First-principles data

theta-aluminum oxide, Vac(Al)^× (6-fold site), aluminum-rich, 30 atoms/cell; PBE+D4 (remark: doubtful: it includes the strain energy of another functional's geometry); defect formation energy: 12.5 eV